Simulation summary

hybrid DFT (HSE06) run on Sc6PtTe2 (space group P31m), neutral Te vacancy, 27 atoms per supercell, pure elements as reference (remark: doubtful: it includes the strain energy of another functional's geometry) finished: ΔE_f = 4.32 eV
PET-OMAD-S (machine-learned potential) run on BaAu11Zn (space group P-1), neutral Au vacancy (next to 10 Au), 26 atoms per supercell, pure elements as reference finished: ΔE_f = 0.63 eV
DFT (r2SCAN) run on Nb5C4N (space group R-3m), neutral N antisite on the C site (site 2 of 2), 40 atoms per supercell, pure elements as reference finished: ΔE_f = -1.06 eV
MACE-MPA-0 (machine-learned potential) run on AgInGeO4 (space group I-4), neutral Ag antisite on the Ge site, 28 atoms per supercell, pure elements as reference finished: ΔE_f = 7.25 eV
PET-OMat-S (machine-learned potential) run on FeCo7 (space group Fm-3m), neutral Fe vacancy, 32-site supercell, μ_Fe at the Fe-rich limit finished: ΔE_f = 1.98 eV
DFT (r2SCAN) run on AgCuIn2Sn2S8 (space group Imm2), neutral S vacancy (next to 1 Cu, 2 In and 1 Sn), 28-atom cell, from the pure elements (remark: doubtful: it includes the strain energy of another functional's geometry) finished: ΔE_f = 2.28 eV
HSE06+D3(BJ) run on Hf3Sn2Se5Te5 (space group P1), neutral Hf vacancy (site 3 of 3), 30 atoms per supercell, pure elements as reference (remark: doubtful: it includes the strain energy of another functional's geometry) finished: ΔE_f = 5.39 eV
DFT-LDA run on TiNbMo2Al12 (space group I4/mmm), neutral Nb antisite on the Al site (next to 8 Al, 2 Mo, 1 Nb and 1 Ti), 32 atoms per supercell, pure elements as reference (remark: doubtful: it includes the strain energy of another functional's geometry) finished: ΔE_f = 1.48 eV
DFT (PBEsol) run on PbSnO3 (space group C2/c), neutral Pb-on-Sn antisite (site 1 of 2), 40-atom cell, from the pure elements finished: ΔE_f = 2.70 eV
r2SCAN+SOC run on AuCu2In (space group I-4m2), neutral In antisite on the Au site, 36 atoms per supercell, pure elements as reference (remark: doubtful: it includes the strain energy of another functional's geometry) finished: ΔE_f = 0.81 eV
optPBE-vdW run on ordered In0.375Ga0.625Sb (space group P-4m2), neutral In vacancy (site 2 of 2), 32 atoms per supercell, pure elements as reference (remark: doubtful: it includes the strain energy of another functional's geometry) finished: ΔE_f = 0.81 eV
hybrid DFT (HSE06) run on RbLiHgF6 (space group P312), neutral native Li interstitial, 27 atoms per supercell, pure elements as reference (remark: doubtful: it includes the strain energy of another functional's geometry) finished: ΔE_f = -7.64 eV
DFT (r2SCAN) run on Ba3Ta2O7 (space group I4/mmm), neutral O vacancy (site 3 of 3), 24-atom cell, from the pure elements finished: ΔE_f = 6.77 eV
DFT-LDA run on ZnN6 (space group C2), neutral N vacancy (site 6 of 8), 42-site supercell, μ_Zn at the Zn-rich limit (remark: doubtful: it includes the strain energy of another functional's geometry) finished: ΔE_f = 0.70 eV
DFT-LDA run on SnGe6 (space group R-3m), neutral Ge vacancy (site 1 of 6), 42-site supercell, μ_Ge at the Ge-rich limit (remark: doubtful: it includes the strain energy of another functional's geometry) finished: ΔE_f = 1.69 eV
hybrid DFT (HSE06) run on Rh5Pt2 (space group I4/mmm), neutral Rh vacancy (site 1 of 3), 35-site supercell, μ_Rh at the Rh-rich limit (remark: doubtful: it includes the strain energy of another functional's geometry) finished: ΔE_f = 2.09 eV